Computed values

amorphous In-Ga-Zn oxide (In:Ga:Zn = 1:2:1), O atom (bonded to 1 In and 2 Ga; 3.57 Å from the defect) at an O vacancy (charge 0; the missing O was bonded to 1 In and 2 Ga; nearest metals In at 1.6 Å, Ga at 1.7 Å, Ga at 2.9 Å, In at 3.1 Å and Zn at 3.4 Å); HSE06 on r2SCAN geometries (remark: such values missed their lab check; a learned potential made the glass; includes a lasting rearrangement of the glass); quadrupole coupling C_Q of ¹⁷O 3.60 MHz
non-crystalline In-Ga oxide of metal composition In:Ga = 1:5, O atom (bonded to 3 Ga; 3.14 Å from the defect) at interstitial H (charge -1; as H on metal; nearest metals Ga at 1.5 Å, Ga at 2.5 Å, In at 2.5 Å, Ga at 3.0 Å and Ga at 3.2 Å); LAK on r2SCAN geometries (remark: such values missed their lab check; a learned potential made the glass; usually not the lowest form at this charge; includes a lasting rearrangement of the glass); quadrupole coupling C_Q of ¹⁷O 4.18 MHz
amorphous InGaZnO4 (cooled at 270 K/ps), O atom (bonded to 1 In, 1 Ga and 1 Zn; 3.08 Å from the defect) at an O vacancy holding one H (charge +1; as H on metal; the missing O was bonded to 2 In and 1 Ga; nearest metals Ga at 1.9 Å, In at 2.3 Å, In at 2.6 Å, Zn at 2.8 Å and In at 3.1 Å); HSE06 on r2SCAN geometries (remark: such values missed their lab check; a learned potential made the glass); quadrupole coupling C_Q of ¹⁷O 5.10 MHz
amorphous In-Ga oxide (In:Ga = 1:1), O atom (bonded to 2 In and 1 Ga; 3.78 Å from the defect) at an O vacancy holding two H (charge 0; as two H on metals; the missing O was bonded to 2 In and 1 Ga; nearest metals Ga at 1.9 Å, In at 2.1 Å, In at 2.2 Å, Ga at 3.6 Å and In at 3.7 Å); r2SCAN (remark: such values missed their lab check; a learned potential made the glass; the sign means little, as η is near 1); quadrupole coupling C_Q of ¹⁷O 2.43 MHz; field-gradient asymmetry η 0.96
non-crystalline Ga-Zn oxide of metal composition Ga:Zn = 1:5, O atom (bonded to 4 Zn at 1.96 to 2.04 Å), defect-free, quenched sample 1; r2SCAN with semicore states (remark: such values missed their lab check; a learned potential made the glass); quadrupole coupling C_Q of ¹⁷O 2.09 MHz
non-crystalline In-Zn oxide of metal composition In:Zn = 1:5, O atom (bonded to 1 In and 3 Zn; 3.96 Å from the defect) at an O vacancy holding one H (charge +1; as H on metal; the missing O was bonded to 4 Zn; nearest metals Zn at 1.8 Å, Zn at 1.8 Å, Zn at 2.4 Å, Zn at 2.9 Å and Zn at 3.1 Å); r2SCAN (remark: such values missed their lab check; a learned potential made the glass); quadrupole coupling C_Q of ¹⁷O 2.88 MHz; field-gradient asymmetry η 0.64
In-Ga-Zn oxide (amorphous, 1:1:2 metal atomic ratio), O atom (bonded to 2 In, 1 Ga and 1 Zn; 3.17 Å from the defect) at an O vacancy holding two H (charge +2; as one H on metal and a hydroxyl; the missing O was bonded to 2 In and 2 Zn; nearest metals In at 2.0 Å, Zn at 2.5 Å, In at 2.8 Å, Zn at 3.1 Å and Zn at 3.5 Å); HSE06 on r2SCAN geometries (remark: such values missed their lab check; a learned potential made the glass); quadrupole coupling C_Q of ¹⁷O 4.11 MHz
amorphous In-Zn oxide (In:Zn = 1:2), O atom (bonded to 1 In and 2 Zn; 3.97 Å from the defect) at an O vacancy holding one H (charge -1; as H on metal; the missing O was bonded to 1 In and 2 Zn; nearest metals Zn at 1.8 Å, Zn at 2.0 Å, In at 2.2 Å, In at 3.2 Å and Zn at 3.3 Å); HSE06 on r2SCAN geometries (remark: such values missed their lab check; a learned potential made the glass; it may ionize in a larger cell; metals trap two of the electrons, and in HSE06 such forms are almost never as stable as charge +1); quadrupole coupling C_Q of ¹⁷O 4.47 MHz
In-Ga-Zn oxide (amorphous, 10:1:1 metal atomic ratio), O atom (bonded to 2 In and 1 Ga; 3.17 Å from the defect) at an O vacancy (charge 0; the missing O was bonded to 3 In; nearest metals In at 1.3 Å, In at 1.9 Å, In at 2.5 Å, In at 3.6 Å and In at 3.6 Å); r2SCAN (remark: such values missed their lab check; a learned potential made the glass; includes a lasting rearrangement of the glass); quadrupole coupling C_Q of ¹⁷O 5.43 MHz; field-gradient asymmetry η 0.86
In-Ga-Zn oxide (amorphous, 2:1:2 metal atomic ratio), O atom (bonded to 3 In at 2.02 to 2.18 Å), defect-free, quenched sample 3; LAK on r2SCAN geometries (remark: such values missed their lab check; a learned potential made the glass); quadrupole coupling C_Q of ¹⁷O 5.00 MHz
non-crystalline In-Ga oxide of metal composition In:Ga = 2:1, O atom (bonded to 2 In and 1 Ga at 1.94 to 2.14 Å), defect-free, quenched sample 1; LAK on r2SCAN geometries (remark: such values missed their lab check; a learned potential made the glass); quadrupole coupling C_Q of ¹⁷O 3.84 MHz
amorphous Ga2O3, O atom (bonded to 3 Ga; 3.67 Å from the defect) at interstitial H (charge +1; as a hydroxyl; nearest metals Ga at 2.4 Å, Ga at 2.5 Å, Ga at 2.7 Å, Ga at 3.1 Å and Ga at 3.3 Å); HSE06 on r2SCAN geometries (remark: such values missed their lab check; a learned potential made the glass; includes a lasting rearrangement of the glass); quadrupole coupling C_Q of ¹⁷O -4.59 MHz
amorphous In-Zn oxide (In:Zn = 2:1), O atom (bonded to 3 In and 1 Zn at 2.08 to 2.34 Å), defect-free, quenched sample 2; LAK on r2SCAN geometries (remark: such values missed their lab check; a learned potential made the glass); quadrupole coupling C_Q of ¹⁷O 2.59 MHz
non-crystalline In-Ga oxide of metal composition In:Ga = 3:1, O atom (bonded to 2 In and 2 Ga at 1.86 to 2.55 Å), defect-free, quenched sample 2; r2SCAN with semicore states (remark: such values missed their lab check; a learned potential made the glass); quadrupole coupling C_Q of ¹⁷O 4.61 MHz
amorphous In-Ga-Zn oxide (In:Ga:Zn = 4:1:1), O atom (bonded to 3 In; 3.14 Å from the defect) at an O vacancy holding two H (charge +2; as one H on metal and a hydroxyl; the missing O was bonded to 3 In and 1 Ga; nearest metals In at 2.2 Å, In at 2.2 Å, In at 2.3 Å, Ga at 2.4 Å and In at 3.1 Å); r2SCAN (remark: such values missed their lab check; a learned potential made the glass); quadrupole coupling C_Q of ¹⁷O 5.45 MHz; field-gradient asymmetry η 0.39
non-crystalline In-Ga oxide of metal composition In:Ga = 1:2, O atom (bonded to 1 In and 2 Ga; 3.78 Å from the defect) at interstitial H (charge -1; as a hydroxyl; nearest metals Ga at 2.5 Å, In at 2.6 Å, Ga at 2.6 Å, In at 2.8 Å and Ga at 2.9 Å); LAK on r2SCAN geometries (remark: such values missed their lab check; a learned potential made the glass; metals trap two of the electrons, and in HSE06 such forms are almost never as stable as charge +1; includes a lasting rearrangement of the glass); quadrupole coupling C_Q of ¹⁷O 5.91 MHz
In-Ga-Zn oxide (amorphous, 1:1:4 metal atomic ratio), O atom (bonded to 1 In, 1 Ga and 2 Zn at 1.90 to 2.17 Å), defect-free, quenched sample 1; r2SCAN (remark: such values missed their lab check; a learned potential made the glass); quadrupole coupling C_Q of ¹⁷O -2.15 MHz; field-gradient asymmetry η 0.79
In-Ga-Zn oxide (amorphous, 1:3:6 metal atomic ratio), O atom (bonded to 2 In, 1 Ga and 1 Zn; 3.58 Å from the defect) at interstitial H (charge +1; as a hydroxyl; nearest metals Ga at 2.3 Å, Zn at 2.5 Å, In at 2.6 Å, In at 2.9 Å and Ga at 2.9 Å); r2SCAN (remark: such values missed their lab check; a learned potential made the glass); quadrupole coupling C_Q of ¹⁷O -3.34 MHz; field-gradient asymmetry η 0.20
non-crystalline Ga-Zn oxide of metal composition Ga:Zn = 1:1, O atom (bonded to 2 Ga and 2 Zn at 1.87 to 2.10 Å), defect-free, quenched sample 2; LAK on r2SCAN geometries (remark: such values missed their lab check; a learned potential made the glass); quadrupole coupling C_Q of ¹⁷O 2.88 MHz
amorphous In-Zn oxide (In:Zn = 1:1), O atom (bonded to 2 In and 3 Zn; to 2 In and 2 Zn without the defect; 3.15 Å from the defect) at interstitial H (charge -1; as a hydroxyl; nearest metals Zn at 2.3 Å, In at 2.5 Å, In at 2.6 Å, In at 2.8 Å and In at 2.8 Å); LAK on r2SCAN geometries (remark: such values missed their lab check; a learned potential made the glass; metals trap two of the electrons, and in HSE06 such forms are almost never as stable as charge +1; includes a lasting rearrangement of the glass); quadrupole coupling C_Q of ¹⁷O -2.46 MHz
non-crystalline Ga-Zn oxide of metal composition Ga:Zn = 5:1, O atom (bonded to 4 Ga; 3.04 Å from the defect) at an O vacancy holding one H (charge +1; as H on metal; the missing O was bonded to 3 Ga; nearest metals Ga at 2.0 Å, Ga at 2.4 Å, Ga at 2.5 Å, Ga at 3.1 Å and Zn at 3.5 Å); r2SCAN (remark: such values missed their lab check; a learned potential made the glass); quadrupole coupling C_Q of ¹⁷O 2.26 MHz; field-gradient asymmetry η 0.33
In-Ga-Zn oxide (amorphous, 2:2:1 metal atomic ratio), O atom (bonded to 2 Ga and 1 Zn at 1.82 to 2.04 Å), defect-free, quenched sample 4; HSE06 on r2SCAN geometries (remark: such values missed their lab check; a learned potential made the glass); quadrupole coupling C_Q of ¹⁷O 6.34 MHz
In-Ga-Zn oxide (amorphous, 1:3:2 metal atomic ratio), O atom (bonded to 1 In, 1 Ga and 1 Zn at 1.80 to 2.02 Å), defect-free, quenched sample 7; r2SCAN (remark: such values missed their lab check; a learned potential made the glass); quadrupole coupling C_Q of ¹⁷O 5.37 MHz; field-gradient asymmetry η 0.11
In-Ga-Zn oxide (amorphous, 1:4:1 metal atomic ratio), O atom (bonded to 1 In, 1 Ga and 1 Zn; 3.07 Å from the defect) at an O vacancy holding one H (charge +1; as H on metal; the missing O was bonded to 3 Ga; nearest metals Ga at 1.8 Å, Ga at 2.0 Å, Ga at 2.1 Å, Ga at 2.8 Å and Ga at 3.4 Å); r2SCAN (remark: such values missed their lab check; a learned potential made the glass); quadrupole coupling C_Q of ¹⁷O 5.14 MHz; field-gradient asymmetry η 0.41